Computed values

CuGa2VN4 (Pc) by DFT (r2SCAN) → formation energy from the elements -0.57 eV atom⁻¹
Cu3NiO6 (R-3) by r2SCAN+U → magnetization M 0.10 μB per atom
Mg7Zn2Fe21O39N (Cm) by hybrid DFT (HSE06) → computed energy gap 2.12 eV
BaCu4N2 (C2/m) by DFT (r2SCAN) → magnetization M 0.00 μB per atom
CaY2Po4 (P2/c) by r2SCAN+rVV10 → bulk modulus K 32 GPa
V4Ni2C (Fd-3m) by DFT (r2SCAN) → volumetric mass density 6.90 g/cc, formation energy ΔEcp relative to the most competing phases -13 meV/atom, E_coh 5.46 eV atom⁻¹, DOS at EF 0.44 per eV per atom
AlVMoO4 (Imma) by r2SCAN+U → bulk modulus K 199 GPa
ScNbN2 (R3m) by DFT (r2SCAN) → mean atomic volume 11.0 Å³/atom